Simulation summary

We ran rev-vdW-DF2 on adsorbed Ta(CH3)4Cl on Al-terminated Al3Ta(110) and found that its shortest Ta_ads–Ta_surf distance is 2.74 angstrom, its shortest adsorbate-to-substrate Ta–Al bond distance is 2.82 angstrom, its shortest adsorbate-to-substrate C–Al bond distance is 2.12 angstrom, its shortest adsorbate-to-substrate Cl–Al bond distance is 2.38 angstrom, its maximum Ta–C bond distance in the adsorbate is 2.58 angstrom and its Ta–Cl bond length in the adsorbate is 2.60 angstrom.

When adsorbed Ta(CH3O)4 on Si-terminated TaSi2(10-12) is calculated with rev-vdW-DF2, the shortest Ta_ads–Ta_surf distance is 2.88 angstrom, the shortest adsorbate-to-substrate Ta–Si bond distance is 2.98 angstrom, the shortest adsorbate-to-substrate O–Si bond distance is 1.74 angstrom, the maximum Ta–O bond distance in the adsorbate is 2.27 angstrom and the maximum C–O bond distance in the adsorbate is 1.44 angstrom.

When Ta(HN(CH3)2)(N(CH3)2)4(NH) adsorbed on N-terminated ε-TaN(10-11) is calculated with rev-vdW-DF2, the shortest Ta_ads–Ta_surf distance is 3.54 angstrom, the shortest adsorbate-to-substrate C–Ta bond distance is 2.78 angstrom, the shortest adsorbate-to-substrate N–Ta bond distance is 2.19 angstrom, the maximum Ta–N bond distance in the adsorbate is 2.50 angstrom and the maximum C–N bond distance in the adsorbate is 1.48 angstrom.